Simulation summary

r2SCAN + one-dimensional multiphonon theory with HSE06 coupling predicts that the point defect Os_Al in w-AlN (total magnetization (μB): 1 for q = 0, 2 for q = -1) (remark: such values missed their lab check badly, and real capture can be far faster) has an electron-capture cross section of the 0 charge state at 300 K, direct multiphonon process of 1.9e-19 cm².